Calculated properties

Task: estimate the r²SCAN+rVV10 result for Cs<sub>3</sub>BiSe<sub>4</sub> (P2<sub>1</sub>2<sub>1</sub>2<sub>1</sub>).
Answer: formation energy from the elements -1.01 eV/atom

Q: What does DFT (r2SCAN) give for the (011) surface of ZrGeSi (Fdd2)?
A: The γ<sub>surf</sub> is 1.57 J/m^2.

Task: estimate the DFT (r2SCAN) result for Bi<sub>4</sub>V<sub>2</sub>O<sub>11</sub> (P2<sub>1</sub>/c).
Answer: formation energy from the elements -1.88 eV/atom

Task: estimate the r²SCAN+rVV10 result for RbKLa2S4 (Pnma).
Answer: density 3.72 g/cm³, energy relative to competing phases 10 meV atom⁻¹ and cohesive energy per atom 5.00 eV/atom

Q: What does r²SCAN+rVV10 give for ReAl2Si (P42/mnm)?
A: The shear modulus G is 81 GPa and the modulus of elasticity is 204 GPa.

Q: What does a fit to the RPA's screening (on r²SCAN's bands) give for spinel ZnGa<sub>2</sub>O<sub>4</sub>?
A: The screening wave vector is 1.48 Å⁻¹.

Task: estimate the DFT (r2SCAN) result for Y<sub>2</sub>TaAlC<sub>2</sub> (P6<sub>3</sub>/mmc).
Answer: density 6.63 g/cm³, energy relative to competing phases 100 meV atom⁻¹, cohesive energy per atom 6.34 eV/atom and N(E<sub>F</sub>) 0.48 per eV per atom

Task: estimate the DFT (r2SCAN) result for TiSn<sub>2</sub>O<sub>4</sub> (P4<sub>2</sub>/mbc).
Answer: surface energy weighted by Wulff facet area fractions 0.36 J/m^2, Wulff area ratio A<sub>hkl</sub>/A<sub>total</sub> for the dominant form 48 %, Wulff shape flatness 1, crystal elongation from the Wulff construction 2.8, Wadell sphericity of the Wulff polyhedron 0.83 and E<sub>f</sub> of a 5 nm nanoparticle -2.154 eV/atom

Task: estimate the r²SCAN+rVV10 result for Cs<sub>5</sub>Ba<sub>4</sub>Nb<sub>4</sub>O<sub>16</sub> (Cmcm).
Answer: formation energy from the elements -2.80 eV/atom

Task: estimate the hybrid DFT (HSE06) result for BeGa2GeAs4 (I-42m).
Answer: calculated E<sub>gap</sub> 1.34 eV

Q: What does DFT (r2SCAN) give for the (111) surface plane of GaAs<sub>3</sub>O<sub>9</sub> (Cc) (remark: may be polar)?
A: The γ<sub>surf</sub> is 0.75 J/m^2.

Task: estimate the r²SCAN+U result for Sr<sub>2</sub>GeVO<sub>6</sub> (I4/mmm).
Answer: density 5.81 g/cm³ and energy relative to competing phases 47 meV atom⁻¹